DFT (r2SCAN) gives Fe6Ge5 [C2/m] a theoretical band gap of 0.0 eV.
DFT (r2SCAN) gives GdRhTe [F-43m] a theoretical band gap of 0.4 eV.
DD-r2SCANH with spin-orbit coupling gives MgZn4Se5 [I-4] a theoretical band gap of 3.0 eV.
DFT (r2SCAN) predicts that Na2ZrSe3 [C2/m] has a theoretical band gap of 1.7 eV.